{"formula": "water-solvated [Sn(C2H4NO2)2(OH)2] complex", "case": "distorted octahedral, singlet, ligand bound by 2 amine N and 2 carboxyl O; ligand, in any protonation state: glycinate", "xc": "B3LYP-D4/C-PCM with no outer waters", "highest harmonic vibrational frequency [cm^-1]": 3786}
{"formula": "[Fe(C10H12N2O8)(OH)]²⁻ dissolved in water", "case": "distorted pentagonal bipyramidal, sextet, ligand bound by 2 amine N and 4 carboxyl O; ligand, in any protonation state: ethylenediaminetetraacetate", "xc": "B3LYP-D4/C-PCM with no outer waters", "highest harmonic vibrational frequency [cm^-1]": 3798}
{"formula": "aqueous [Ir(C2H3N3)(H2O)5]³⁺", "case": "octahedral, singlet, ligand bound by 1 ring N, protonated at ring N; ligand, in any protonation state: 1,2,4-triazole", "xc": "B3LYP-D4/C-PCM with no outer waters", "highest harmonic vibrational frequency [cm^-1]": 3765}
{"formula": "[Hf(C6H5O)(OH)5]²⁻ dissolved in water", "case": "octahedral, singlet, ligand bound by 1 phenolic O; ligand, in any protonation state: phenolate", "xc": "B3LYP-D4/C-PCM with no outer waters", "highest harmonic vibrational frequency [cm^-1]": 3838}
{"formula": "aqueous [Cr(C6H4O2)(OH)(H2O)3]", "case": "octahedral, quartet, ligand bound by 2 phenolic O; ligand, in any protonation state: catecholate", "xc": "B3LYP-D4/C-PCM with no outer waters", "highest harmonic vibrational frequency [cm^-1]": 3814}
{"formula": "water-solvated [Ru(CH2N5)(CH3N5)(OH)2(H2O)2] complex", "case": "octahedral, doublet, ligand bound by 2 ring N, protonated at ring N; ligand, in any protonation state: 5-aminotetrazolate", "xc": "B3LYP-D4/C-PCM with no outer waters", "highest harmonic vibrational frequency [cm^-1]": 3811}
{"formula": "[WO2(C4H3O5)(OH)]²⁻ dissolved in water", "case": "distorted octahedral, singlet, ligand bound by 1 alcohol O and 2 carboxyl O; ligand, in any protonation state: L-malate", "xc": "B3LYP-D4/C-PCM with no outer waters", "highest harmonic vibrational frequency [cm^-1]": 3780}
{"formula": "aqueous [La(SO4)(OH)(H2O)6]", "case": "distorted dodecahedral, singlet, ligand bound by 1 sulfuryl O; ligand, in any protonation state: sulfate", "xc": "B3LYP-D4/C-PCM with no outer waters", "highest harmonic vibrational frequency [cm^-1]": 3840}
{"formula": "[Ni(CH2N5)2(OH)(H2O)3]- (solvent: water)", "case": "octahedral, triplet, ligand bound by 2 ring N; ligand, in any protonation state: 5-aminotetrazolate", "xc": "B3LYP-D4/C-PCM with no outer waters", "remark": "a species may have a lower form", "highest harmonic vibrational frequency [cm^-1]": 3814}
{"formula": "monocation [Ni(C3H4N2)2(OH)(H2O)3]⁺ in water solution", "case": "octahedral, triplet, ligand bound by 2 ring N, protonated at ring N ×2; ligand, in any protonation state: pyrazole", "xc": "B3LYP-D4/C-PCM with no outer waters", "highest harmonic vibrational frequency [cm^-1]": 3830}
{"formula": "[Cu(NO3)3(H2O)2]- (solvent: water)", "case": "square pyramidal, doublet, ligand bound by 3 O; ligand, in any protonation state: nitrate", "xc": "B3LYP-D4/C-PCM with no outer waters", "highest harmonic vibrational frequency [cm^-1]": 3832}
{"formula": "water-solvated [Zr(C6H5O)(OH)3(H2O)2] complex", "case": "distorted octahedral, singlet, ligand bound by 1 phenolic O; ligand, in any protonation state: phenolate", "xc": "B3LYP-D4/C-PCM with no outer waters", "highest harmonic vibrational frequency [cm^-1]": 3847}
{"formula": "[Bi(C2O4)2(H2O)3]- (solvent: water)", "case": "distorted pentagonal bipyramidal, singlet, ligand bound by 4 carboxyl O; ligand, in any protonation state: oxalate", "xc": "B3LYP-D4/C-PCM with no outer waters", "highest harmonic vibrational frequency [cm^-1]": 3836}
{"formula": "[Cu(C10H8N2)(H2O)4]²⁺ in aqueous solution", "case": "octahedral, doublet, ligand bound by 2 ring N; ligand, in any protonation state: 2,2′-bipyridine", "xc": "B3LYP-D4/C-PCM with no outer waters", "highest harmonic vibrational frequency [cm^-1]": 3842}
{"formula": "[WOF4(OH)]²⁻ dissolved in water", "case": "octahedral, doublet", "xc": "B3LYP-D4/C-PCM with no outer waters", "highest harmonic vibrational frequency [cm^-1]": 3766}